{"compound": "HfTaNb2S8", "space_group": "C2/m", "method": "DFT (r2SCAN)", "DOS within ~0.4 eV of EF [states/eV per atom]": 0.358}
{"compound": "CsBiO2", "space_group": "C2/c", "system": "Pb substituting for Bi, substituted fraction x = 1/8", "method": "hybrid DFT (HSE06)", "computed widest DOS gap near the Fermi level EF [eV]": 2.012, "computed HOMO-LUMO gap [eV]": 1.325, "total spin moment ms of the cell [μB]": 1, "max. atomic spin moment ms [μB]": 0.185}